Computed values

According to r²SCAN, the (010) surface plane of LuO<sub>2</sub> in C2/m (t<sub>film</sub> = 7.1 Å) has an electron affinity of 1.5 eV.
At the HSE06+D3(BJ) level, a two-dimensional structure of In<sub>2</sub>SSe<sub>2</sub> in C2/m (2 monolayers) shows an electron affinity of 4.4 eV.